## aqueous conversion of [MoO2(PO4)(OH)(H2O)]²⁻ (distorted octahedral, singlet, ligand bound by 2 phosphoryl O) to [MoO3(HPO4)(H2O)]²⁻ (octahedral, singlet, ligand bound by 2 phosphoryl O, protonated at phosphoryl O), balanced by liquid water; ligand, in any protonation state: phosphate
LC-ωPBE-D3(BJ)/SMD//B3LYP-D4 with no outer waters results
remark: not checked against measurements
standard Gibbs energy change (ΔG°, 25 °C): 5.7 kJ mol⁻¹